| Crystal | Space group | Method | ΔH_f [eV per atom] |
|---|---|---|---|
| Ca24MnRu5O36 | P-3 | r2SCAN | -2.73 |
| ordered CdSe0.5S0.5 | I-42d | r2SCAN | -0.79 |
| ordered Hf0.5Ti0.5Se2 | P2/m | r²SCAN+rVV10 | -1.41 |
| In2V2O7 | C2/m | r²SCAN+rVV10 | -2.30 |